DFT results

crystal; symmetry; case; method; remark; result
O-covered Pt(111) (0.25 ML, fcc sites, 2×2); -; "N atom (in C5H4N; bonded to 2 C, and to Pt of the surface) of reacted pyridine (split into C5H4N (on O and Pt) and H (on Pt)), coverage 0.94 per nm²"; PBEsol ΔSCF on r2SCAN+rVV10 geometries; "its lab check passed, but had no case like this; other products may be lower"; N 1s BE (vs. EF, one-point calibration to experiment) 398.83 eV
aluminum nitride (AlN); -; Ni replacing Al, charge +1, spin 1, about C3v symmetry, nucleus: Ni with 4 N at 1.89 to 1.93 Å, part of the defect and with the most spin; r2SCAN on HSE06 geometries; "not checked against measurements; may be spin-contaminated"; NQCC of ⁶¹Ni 33.1 MHz
anatase titania; -; Ru diffusing interstitially, path: the lowest for long-range travel, charge +4; r²SCAN; "a rival form or path lies close; not checked against measurements"; activation volume for migration (positive when the barrier increases with pressure) -0.9 Å³
amorphous indium zinc oxide with an atomic In:Zn ratio of 1:1; -; "O atom (bonded to 4 In; 2.74 Å from the defect) at interstitial H (charge -1; as H on metal; nearest metals In at 1.9 Å, Zn at 2.0 Å, In at 2.2 Å, In at 3.0 Å and In at 3.4 Å)"; HSE06 on r2SCAN geometries; "such values missed their lab check; a learned potential made the glass; usually not the lowest form at this charge; includes a lasting rearrangement of the glass"; ¹⁷O QCC (C_Q) 2.42 MHz
As vacancy near the HfO2/Ga-terminated GaAs(001) interface; -; 7.6 Å into the GaAs from interface 1, the upper cation-terminated (001) face of GaAs against HfO2, at a site bonded to 4 Ga, Fermi level at the VBM of GaAs, against grey As; HSE; "one site in one model; includes a wider rearrangement of the stack; not checked against measurements"; E_f (q = -2) 5.51 eV
F-43m phase of GaP with Mg-for-Ga substitution at 6.25% of the Ga positions (doping level 1.5×10²¹ cm⁻³); -; periodic array of neutral dopants, at the undoped r2SCAN lattice, no spin-orbit coupling; TASK on r2SCAN geometries; the same calculation in HSE06 missed its lab check; "conductivity effective mass of the undoped host with the same number of holes in the rigid-band model 0.461 m_e; rigid-band unscreened plasma energy of the pristine host at equal hole density 2.15 eV"
tetragonal rutile stannic oxide; -; pair made of Zn replacing Sn and a vacant O site, charge +1, spin 1/2, about Cs symmetry, nucleus: Sn with 6 O at 2.01 to 2.08 Å, 4.72 Å from the atom with the most spin; PBEsol on HSE06 geometries; -; site spin magnetisation (Voronoi-cell integration) -0.001 electrons
rhodium aluminide (RhAl); Pm-3m, No. 221; vacancy-mediated Mo diffusion, on Rh's site, paired with a vacancy of Rh; RPBE on r2SCAN geometries; "not checked against measurements; activation energies built on it missed their lab check"; "3D migration barrier 3.21 eV; highest transition-state energy among the impurity hops, referenced to the ground-state impurity–vacancy complex 3.21 eV"
amorphous indium gallium zinc oxide with an atomic ratio of In:Ga:Zn = 2:1:3; -; "O atom (bonded to 2 Ga and 1 Zn; 3.74 Å from the defect) at an O vacancy with one H 3.7 Å away (charge +1; as H on metal; the missing O was bonded to 3 In and 2 Zn; the metals nearest to the vacant site are Zn at 2.2 Å, In at 2.2 Å, In at 2.3 Å, In at 2.5 Å and Zn at 2.5 Å)"; r²SCAN; "such values missed their lab check; a learned potential made the glass"; "¹⁷O QCC (C_Q) 5.32 MHz; quadrupolar asymmetry parameter ηQ 0.21"
SiO2(101) (α-cristobalite, 4.9 single silanols/nm²); -; "band of the O-H stretch of weakly hydrogen-bonded OH bonded to Si (the lower in wavenumber of 2 such; 2 modes per cell) at the reacting site before the step O-H* + SiMe3(NMe2) → O-SiMe3* + HNMe2, 1.6 nm² cell"; GGA-PBEsol; "not checked against measurements; rough, from few k-points"; IR band intensity per simulation cell (sum over both field directions parallel to the surface) 1100 km/mol
amorphous indium gallium oxide with an atomic In:Ga ratio of 3:1; -; "In atom (bonded to 5 O; 3.56 Å from the defect) at an O vacancy holding two H (charge +2; as one H on metal and a hydroxyl; the missing O was bonded to 3 In and 1 Ga; nearest metals In at 2.1 Å, Ga at 2.2 Å, In at 2.2 Å, In at 2.5 Å and In at 3.4 Å)"; r²SCAN; "such values missed their lab check, which had only other elements; a learned potential made the glass"; "C_Q (e²qQ/h) of ¹¹⁵In -274 MHz; quadrupolar asymmetry parameter ηQ 0.36"
loss of CH3 from surface-bound AlMe2Cp, with both fragments left adsorbed, on Al/Ru-terminated RuAl(110); -; -; rev-vdW-DF2; "this method missed its lab check; no saddle was found on the path"; top of the proposed energy profile, with the gas-phase reactant as the zero of energy -3.03 eV
4H-silicon carbide; -; pair made of Be replacing Si and P replacing Si, 4H polytype, charge 0, spin 1/2, on the hexagonal site of Si and the quasi-cubic site of Si, about C1 symmetry, nucleus: C with 1 Be at 1.81 Å and 3 Si at 1.84 to 1.86 Å, 3.2 Å from the atom with the most spin; HSE; -; "isotropic ¹³C hyperfine coupling constant 11.0 MHz; axial component b of the carbon-13 hyperfine tensor (A∥ = a + 2b) 6.06 MHz; site spin magnetisation (Voronoi-cell integration) 0.053 electrons; s contribution to the site's PAW-sphere spin magnetisation 0.003 electrons; integrated p spin density inside the atomic PAW sphere 0.032 electrons"
scandium trialuminide (Al3Sc); Pm-3m, No. 221; random distribution of Mg on the Al sublattice, 12.0 per 100 lattice sites, or 16% of the Al sites; GGA-PBEsol; -; "crystallographic density Dx 2.94 g/cm³; volume change relative to the perfect crystal with the same number of lattice sites (uncertainty at least 0.5 percentage points) 4.0 %"
glassy GeSe2; -; reaction Ge-Se + H2S → Ge-SH + H-Se of one molecule with one Ge-Se bond, at one 2.44 Å bond picked for a low transition state, with the attacked Ge bonded to 2 Se, and the leaving Se to 2 Ge at an angle of 94° to the bond, in the product; r2SCAN+rVV10; "a learned potential made the glass; the attacked bond doesn't fully break"; "Ge(attacked)–Se(leaving) distance 2.65 Å; interatomic distance from the attacked Ge center to the S of the reacting molecule 2.29 Å; distance between the S of the molecule and the transferred H 2.91 Å; distance between the leaving Se and the transferred H 1.48 Å"
[Fe(C2H3O2)2(H2O)4] dissolved in water; -; "octahedral, quintet, ligand bound by 2 carboxyl O; ligand, in any protonation state: acetate"; ωB97M-V/SMD//B3LYP-D4 with no outer waters; -; "smallest Wiberg index between iron and a coordinated carboxyl oxygen 0.20; highest Fe–O(carboxyl) Wiberg bond order 0.22; lowest Fe–OH2 Wiberg bond index 0.13; maximum iron–water bond order (Wiberg) 0.15"
clean Mo(110) surface; -; "Cl atom (bonded to W, and to 3 Mo of the surface; one of 2 alike) of intact adsorbed WCl5, coverage 0.89 per nm²"; RPBE ΔSCF on r2SCAN+rVV10 geometries; "not checked against measurements; at best metastable, as a reacted form is lower"; Cl 2p3/2 binding energy shift relative to Cl bonded to H in gas-phase HCl (work function of the adsorbate-free surface added) -3.41 eV
vanadium aluminum carbide (V2AlC); P6_3/mmc, No. 194; Sn replacing C; PBEsol on r2SCAN geometries; not checked against measurements; heat of solution of tin (references: bulk Sn, diamond-phase carbon) 8.75 eV
wurtzite Al0.67Sc0.33N(0001) capacitor with short-circuited Pt(111) electrodes; -; 8 cation planes thick, ordered alloy with zigzag chains of the rarer cation, fcc Pt strained to fit the film, abrupt single-domain model, with Ta in place of the metal of the electrode's first plane at its top interface, polarized away from the top interface; spin-polarized r2SCAN+rVV10 on geometries relaxed without spin; "the same calculation in HSE06 missed its lab check; an electrode reconstructed"; "electron Schottky barrier height with polarization pointing away from the interface 0.81 eV; Φn (P pointing toward the interface) 2.28 eV; EF − EV at the interface that the polarisation points away from 2.60 eV; p-type Schottky barrier with polarisation pointing towards the interface 1.13 eV"
model 2 of an amorphous SiO2 film on amorphous InGaZnO4; -; "O atom (bonded to 1 Si at 1.60 Å and 1 In at 2.08 Å with an angle of 135°; 2.4 Å from the defect's centre; 0.7 Å into the amorphous SiO2 from the interface) at interstitial H (charge +1; 0.6 Å into the amorphous InGaZnO4 from the interface) in a stack"; HSE06 ΔSCF; "atoms' shifts narrowly missed their lab check; one small model of the interface; atoms move off their sites"; defect-induced shift in the O 1s binding energy of the same atom 1.02 eV
gaseous Ni(CO)3(py); -; name: tricarbonyl(pyridine)nickel; B2GP-PLYP-D3(BJ)//ωB97X-D3(BJ); "not checked against measurements; another form is lower in this method; spin-contaminated"; "adiabatic electron affinity (AEA) with the anion as a loose complex of fragments -0.02 eV; vertical detachment energy of the anion (weakly bound fragments) 1.26 eV"
Si–H bond of SiH2(GeH3)–H, a SiGe cluster model, cleaved by OH⁻ with N(CH3)4⁺ in water; -; 3 further explicit waters, etchant at 1 mol/L, its parts already together, associative path; ωB97M-V/SMD//B3LYP-D4; this method missed its lab check; "Gibbs free energy barrier at 25 °C (largest rise from the reactants or any preceding minimum) 68.4 kJ mol⁻¹; log10 of the Eyring rate constant per bond (s⁻¹) at 25 °C and 1 M preassociated etchant 0.8"
Cl adsorbed on clean Si(111)-2×2 (adatom and rest-atom structure), 10.4 atoms/nm²; -; reaction Cl(g) → Cl(surface), 1.53 nm² cell; HSE06//r2SCAN+rVV10; "r2SCAN+rVV10 missed its lab check on metals; a rebuilt layer, which a real surface needn't reach"; mean ΔE_rxn from zero up to this coverage -3.62 eV
C on an inner site of N in free-standing monolayer WSi2N4; -; -; r2SCAN+rVV10; "depends on the cell's size; not checked against measurements"; formation energy when neutral (from graphite and N2 gas) 3.06 eV
Mg/Rh(100), single adatom at a close-packed step; -; -; GGA-PBEsol; -; "d(Rh)_min at the bottom of the step 2.67 Å; net Bader charge at the bottom of the step 1.37 e; magnitude of the Hirshfeld spin moment at the step's foot 0.00 μ_B"
t-phase Hf0.5Zr0.5O2 (space group P42/nmc) with 3.12 cation% Ca and 6.25 cation% Ta; -; stress-free, one quasi-random Zr15Hf14Ta2CaO64 cell; HSE06 on r2SCAN+rVV10 geometries; "not checked against measurements; the tetragonal cell is distorted, and is tetragonal only on average"; "highest occupied energy level vs. that of the polar Pca2_1 polymorph, aligned on the anions -0.06 eV; conduction band edge relative to that of the polar Pca21 phase, with levels aligned at the anions -0.04 eV"
the reaction ScCp2Cl* + Si* → ScCp2* + SiCl* on Sc/Si-terminated ScSi(010) (axes c < a < b); -; -; harmonic transition-state theory on RPBE//rev-vdW-DF2; no saddle, and the path may rise further; "log10 of the forward reaction rate per site in s⁻¹ at unit coverages and 200 °C -13.5; log10 of the forward reaction rate per site in s⁻¹ at unit coverages and 300 °C -8.9; log10 of the forward reaction rate per site in s⁻¹ at unit coverages and 400 °C -5.7"
monoclinic ZrO2; P21/c; Ca on Zr's site next to interstitial H, charge 0, spin 1/2, about C1 symmetry, nucleus: Zr with 7 O at 2.07 to 2.23 Å, 3.56 Å from the atom with the most spin, mean of 2 alike; DD-PBE0 on HSE06 geometries; "this charge is never the stable one; the isotropic part lacks core polarization"; ⁹¹Zr anisotropic hyperfine coupling constant b (A∥ = a + 2b) -0.56 MHz
beta-silicon nitride; -; pair made of antisite Si on the N sublattice and a H interstitial defect, on the N site with 3 Si neighbours at a mean 1.73 Å, net spin 0 μB at charge +2 and 1 μB at charge +1, in a metastable form at charge +1; DD-r2SCAN; "one charge is never the lowest (negative U); the pair isn't bound at some charges; such barriers missed their lab check, and real ones can be far lower"; "Marcus-theory energy barrier to electron capture, initial charge +2 0.86 eV; classical hole capture barrier at charge +1 from the configuration coordinate diagram 1.05 eV; hole capture barrier from Marcus theory (initial charge state +1) 0.82 eV"
borosilicate glass (Si30B8O72 model, Si:B = 15:4); -; one He atom; rev-vdW-DF2 on r2SCAN+rVV10 geometries; "not checked against measurements; the glass is a bond-switching model"; "activation energy for permeation, from the gas phase to the top of the easiest path through the glass (median of 5 cells) 0.27 eV; median diffusion barrier over 5 cells (highest point on the lowest-barrier path through the glass, relative to the lowest-energy site) 0.30 eV"
AuAl2; Fm-3m; free-standing 0.5 nm thick (100) film, 3 atomic layers, both faces Al-terminated, 300 K, current along [011], by projection on atomic spheres; r²SCAN; -; "layer-resolved ballistic conductance fraction (layer 1 from the top, Al plane) 33.0 %; layer-resolved ballistic conductance fraction (layer 2 from the top, Au plane) 34.1 %"
F-43m AlAs host with silicon incorporated at 3.12% of the arsenic lattice positions (6.8×10²⁰ cm⁻³); -; periodic array of neutral dopants, at the undoped r2SCAN lattice, no spin-orbit coupling; LAK on r2SCAN geometries; not checked against measurements; number of mobile holes per impurity atom 1